First-principles data

amorphous InGaZnO4 of low density (4.75 g/cm³), O atom (bonded to 2 Ga and 1 Zn; 2.92 Å from the defect) at an O vacancy holding one H (charge +1; as H on metal; the missing O was bonded to 2 In and 1 Ga; nearest metals Ga at 1.8 Å, In at 2.3 Å, In at 2.4 Å, Ga at 3.3 Å and Zn at 3.4 Å) by r2SCAN (remark: not checked against measurements; a learned potential made the glass; without the cell's charged background, about 0.2 eV higher per unit of positive charge; with the core hole its sign may differ) -> O 1s binding energy shift in the initial-state approximation, relative to the O mean in the pristine film 0.58 eV, change in the atom's initial-state O 1s binding energy on introducing the defect -0.04 eV